Computed values

[HSE06 hybrid DFT] Nb2SrCaBa2O9 (space group #164) (remark: doubtful: the cell and its end members may not have kept one structure): enthalpy of mixing ΔH_mix from the P-3m1 end members Ba3SrNb2O9 and Ca3SrNb2O9 = 21.05 meV/atom